[r2SCAN+U fit to orders, Monte Carlo] SrLaFeMoO6 [P21/m], transition: Néel: antiferromagnetic ordering temperature T_N by total-energy mapping = 336 K